## NbCo5 (Cmmm)
HSE06 results
net magnetic moment: 1.17 μB per atom

## inverse Heusler Fe2CoGe, (110) surface, d_slab = 4.0 Å
r²SCAN results
net magnetic moment: 1.88 μB per atom

## KLaYMnO5 (Imm2)
r2SCAN+rVV10 results
net magnetic moment: 0.44 μB per atom

## RuInO4 (P2/c)
HSEsol results
remark: not the ground state
net magnetic moment: 0.50 μB per atom